Simulation summary

When KZn4P3 in R-3m is calculated with r²SCAN, the effective mass of electrons is 0.35 m0. We ran PBEsol, quasi-harmonic to first order on hexagonal LuLa7 in P6_3/mmc and found that its linear thermal expansivity α averaged from 300 K to 1000 K using the PBEsol functional is 8.4 10⁻⁶/K, its αL (directional mean, 300 K, PBEsol) is 7.8 10⁻⁶/K, its average Grüneisen parameter at 300 K (PBEsol) is 0.53 and its PBEsol thermal pressure coefficient at 300 K is 0.69 MPa/K. We ran G0W0 with the Bethe-Salpeter equation (from r2SCAN) on monoclinic ZnCdSi2O6 in C2/c and found that its calculated optical bandgap at the G0W0/BSE level is 5.16 eV, its lowest zero-momentum exciton energy EX (G0W0/BSE) is 5.16 eV and its calculated exciton binding energy included in the optical gap is 0.48 eV. When orthorhombic AlCa2NaSi2 in Ibam is calculated with r2SCAN+rVV10, the formation energy is -0.4 eV per atom. When triclinic HgSbAsS4 in P1 is calculated with r2SCAN+rVV10, the formation energy is -0.2 eV per atom. We ran r²SCAN on tetragonal Hg5K2Se6 in P-4m2 and found that its volume per atom is 33 A^3/atom. We ran r²SCAN on monoclinic ZrMgLa2O6 in P2_1/m (remark: without LO-TO splitting) and found that its highest phonon wavenumber at q = 0 (without LO–TO splitting) is 723 cm^-1. When monoclinic Cu4YLiTe4 in P2/m is calculated with r2SCAN+rVV10, the electron effective mass for density of states calculations is 0.60 m0, the effective electron mass mn* in the direction of lowest mass is 0.27 m0, the largest principal value of the conduction-band effective mass tensor is 2.84 m0, the splitting between the lowest and next conduction bands at the conduction band minimum is 1.15 eV, the hole density-of-states effective mass is 0.60 m0 and the hole effective mass in the lightest direction is 0.17 m0. When orthorhombic hydrocyanic acid in Imm2 is calculated with HSE, the calculated Eg (direct) is 8.43 eV. When simmonsite AlLiNa2F6 is calculated with HSE, the calculated Eg (direct) is 9.93 eV. We ran r²SCAN on tetragonal Ta2Te in P4/nmm and found that its transport spin polarization (negative if minority spins dominate) is 0.0 %, its smallest principal plasma frequency is 1.53 eV, its ωp (maximum over directions) is 2.57 eV, its electron mean free path–resistivity product λρ_0 is 25.9 10⁻¹⁶ Ω m², its ρ × λ (best axis) is 21.7 10⁻¹⁶ Ω m² and its worst-axis ρλ product is 42.0 10⁻¹⁶ Ω m². We ran GGA-PBE on tetragonal Ga2Na in P4/nmm and found that its volume per atom is 22 A^3/atom. When monoclinic Li3Ge4Cl11 in C2 (gap: HSE06, wavelength: 589, thickness: 500) is calculated with r2SCAN+D4 with independent particles and HSE06's gap, where absorption reaches 1 per μm (remark: by direct transitions alone, 0.07 eV above the indirect gap), the absorption onset (α = 1 μm⁻¹) is 3.28 eV. When monoclinic Tl2I2O3 in C2/m is calculated with r2SCAN+rVV10, the volume per atom is 24 A^3/atom. We ran GGA-PBEsol on cubic Ac4Sb3Br in Pm-3m and found that its ρ(300 K) for 8 nm × 8 nm wire is 64.9 μΩ·cm. When triclinic Ta2TlCsSe6 in P1 is calculated with r2SCAN+rVV10, the calculated density is 6.82 g/cc, the cohesive energy (E_coh) is 4.55 eV per atom and the density of states at the Fermi level is 0.055 per eV per atom.